DFT results

lone Ru adatom at a B step of Ru(0001) whose edge carries Si in every third site, the step having a triangular microfacet
functional: transition-state theory on RPBE with PBEsol's prefactor
remark: the same calculation in r2SCAN+rVV10 missed its lab check on barriers; functionals disagree on its spin; the added element's arrangement is assumed
hopping rate per path for step descent at 25 °C: 15 s⁻¹
hopping rate per path for step descent at 100 °C: 2600 s⁻¹
hopping rate per path for step descent at 250 °C: 940000 s⁻¹
hopping rate per path for step descent at 400 °C: 2.4e+07 s⁻¹

adsorbed Cu monomer at a type-B step (triangular microfacet) on Rh(111)
functional: transition-state theory on PBEsol
remark: the same calculation in r2SCAN+rVV10 missed its lab check on barriers
hopping rate per path for step descent at 25 °C: 1000 s⁻¹
hopping rate per path for step descent at 100 °C: 76000 s⁻¹
hopping rate per path for step descent at 250 °C: 1e+07 s⁻¹
hopping rate per path for step descent at 400 °C: 1.5e+08 s⁻¹

Mo/Mo(110), single adatom at a close-packed step with alternating Mo and Al edge atoms
functional: transition-state theory on RPBE with r2SCAN+rVV10's prefactor
remark: the same calculation in r2SCAN+rVV10 missed its lab check on barriers; the adatom is metastable, as it's lower once it enters or rearranges the surface; the added element's arrangement is assumed
hopping rate per path for step descent at 25 °C: 1.1e-20 s⁻¹
hopping rate per path for step descent at 100 °C: 4.4e-14 s⁻¹
hopping rate per path for step descent at 250 °C: 1.4e-06 s⁻¹
hopping rate per path for step descent at 400 °C: 0.021 s⁻¹

lone Cu adatom at a square-microfaceted A step on Co(0001)
functional: transition-state theory on r2SCAN+rVV10 with RPBE's prefactor
remark: this method missed its lab check on barriers
hopping rate per path for step descent at 25 °C: 16 s⁻¹
hopping rate per path for step descent at 100 °C: 2600 s⁻¹
hopping rate per path for step descent at 250 °C: 850000 s⁻¹
hopping rate per path for step descent at 400 °C: 2.1e+07 s⁻¹

single Ir adatom at a B-type step on Ir(111) with 50% Ni in the edge row, at every other site
functional: transition-state theory on r2SCAN+rVV10 with PBEsol's prefactor
remark: this method missed its lab check on barriers; the adatom is metastable, as it's lower once it enters or rearranges the surface; the slab's magnetism may be an artefact; the added element's arrangement is assumed
hopping rate per path for step descent at 25 °C: 0.0035 s⁻¹
hopping rate per path for step descent at 100 °C: 3.2 s⁻¹
hopping rate per path for step descent at 250 °C: 7600 s⁻¹
hopping rate per path for step descent at 400 °C: 560000 s⁻¹

single Cu adatom at an A-type step on Cu(111) with 50% Si in the edge row, at every other site
functional: transition-state theory on RPBE with r2SCAN+rVV10's prefactor
remark: the same calculation in r2SCAN+rVV10 missed its lab check on barriers; the added element's arrangement is assumed; only a scale, as the barrier is under 3 kT
hopping rate per path for step descent at 400 °C: 1.3e+11 s⁻¹

a single Ag adatom at a close-packed step of W(110)
functional: transition-state theory on r2SCAN+rVV10
remark: this method missed its lab check on barriers; a lower route may have been missed; the slab's magnetism may be an artefact
hopping rate per path for step descent at 25 °C: 160000 s⁻¹
hopping rate per path for step descent at 100 °C: 3.4e+06 s⁻¹
hopping rate per path for step descent at 250 °C: 1.1e+08 s⁻¹
hopping rate per path for step descent at 400 °C: 7.2e+08 s⁻¹

a single Ag adatom at an A step (with a square microfacet) of Ag(111)
functional: transition-state theory on PBEsol with r2SCAN+rVV10's prefactor
remark: the same calculation in r2SCAN+rVV10 missed its lab check on barriers
hopping rate per path for step descent at 25 °C: 13000 s⁻¹
hopping rate per path for step descent at 100 °C: 550000 s⁻¹
hopping rate per path for step descent at 250 °C: 3.8e+07 s⁻¹
hopping rate per path for step descent at 400 °C: 3.9e+08 s⁻¹